amorphous oxide with a metal composition of In:Ga:Zn = 2:1:1, O atom (bonded to 1 In, 1 Ga and 1 Zn; to 2 In and 1 Zn without the defect; 3.89 Å from the defect) at an O vacancy holding one H (charge -1; as H on metal; the missing O was bonded to 1 In, 1 Ga and 1 Zn; nearest metals Zn at 1.9 Å, In at 2.2 Å, Ga at 2.4 Å, Ga at 3.0 Å and Ga at 3.4 Å)
functional: r2SCAN
remark: not checked against measurements; a learned potential made the glass; metals trap two of the electrons, and in HSE06 such forms are almost never as stable as charge +1; includes a lasting rearrangement of the glass; without the cell's charged background, about 0.2 eV higher per unit of positive charge; with the core hole its sign may differ
initial-state O 1s binding-energy shift (relative to its element's mean in the defect-free film): -0.52 eV
initial-state O 1s binding-energy shift (relative to the same atom without the defect): -0.21 eV

a-Ga2O3, O atom (neighbours Ga at 1.83 Å (which has 4 O), Ga at 1.92 Å (3 O), Ga at 1.92 Å (5 O); 3.17 Å from the defect) at an O vacancy (charge +1; the missing O was bonded to 2 Ga; nearest metals Ga at 1.9 Å, Ga at 2.9 Å, Ga at 3.1 Å, Ga at 3.4 Å and Ga at 3.5 Å)
functional: LAK on r²SCAN geometries
remark: not checked against measurements; a learned potential made the glass; this form is never the stable one in HSE06
isotropic ¹⁷O hyperfine coupling: -86.0 MHz
principal ¹⁷O hyperfine value (smallest in size): -73.0 MHz
principal ¹⁷O hyperfine value (middle in size): -74.0 MHz
principal ¹⁷O hyperfine value (largest in size): -110 MHz

YNi3Ga2 (P6/mmm, hexagonal), after r2SCAN structural relaxation
functional: r²SCAN with spin–orbit coupling
mean Fermi velocity: 4.88 ×10⁵ m/s

shorted metal-ferroelectric-metal structure of Pca2_1 Hf0.5Zr0.5O2(001) with W(110) as top and bottom electrodes, 8 cation planes thick, ordered alloy, bcc W strained to fit the film, abrupt single-domain model, polarization counted from cubic fluorite, with Y in place of all the outermost cations and 1/2 O removed for each outermost cation at its top interface, polarized away from the top interface, at the interface that the polarization points toward
functional: r²SCAN+rVV10
remark: not checked against measurements
areal density of contacts from the film's O to the electrode's W: 8.8 per nm²
shortest length of contacts from the film's O to the electrode's W: 2.01 Å
mean length of contacts from the film's O to the electrode's W: 2.08 Å
areal density of contacts from the film's Zr to the electrode's W: 15.1 per nm²
shortest length of contacts from the film's Zr to the electrode's W: 2.85 Å
mean length of contacts from the film's Zr to the electrode's W: 3.28 Å